{"formula": "O6 Pb1 Sc2 Sn1", "sg": "R-3, No. 148", "xc": "TM", "direction-averaged hole mass m_h (harmonic mean) [m_e]": 5.870}
{"formula": "H1 Se2 Y1", "sg": "P2_1/m, No. 11", "xc": "LDA", "direction-averaged hole mass m_h (harmonic mean) [m_e]": 0.464}
{"formula": "Rh4Bi4SeS3", "sg": "R3", "xc": "r²SCAN", "direction-averaged hole mass m_h (harmonic mean) [m_e]": 0.366, "frequency of the highest optical mode at Γ in the computed cell [cm⁻¹]": 305.4, "enthalpy of mixing ΔH_mix from the P213 end members RhBiSe and RhBiS [meV/atom]": 6.535}
{"formula": "Mg1 S1 Se2 Zn2", "sg": "I-4m2, No. 119", "xc": "PBEsol", "direction-averaged hole mass m_h (harmonic mean) [m_e]": 0.348, "shear modulus (VRH average) [GPa]": 22.93, "isotropic Young's modulus in the Voigt–Reuss–Hill (VRH) scheme [GPa]": 61.33, "elastic tensor component C11 [GPa]": 103.7, "elastic tensor component C12 [GPa]": 30.68}